When a surface Al atom (bonded to F and 4 O, and to F of the adsorbate; 1.8 Å below the adsorbate-free surface's top heavy atom) beside intact adsorbed CHF3 on Al₂O₃ (amorphous, 7.2 surface F per nm²) (adsorbed at a surface density of 0.90 × 10¹⁴ per cm²) is calculated with PBEsol ΔSCF on r²SCAN+rVV10 geometries (remark: its lab check passed, but had no case like this; one small patch, and a learned potential made the glass; the surface is metastable, as it has a lower form), the core-level Al 2p3/2 binding-energy shift (relative to the substrate's own line) is 0.91 eV.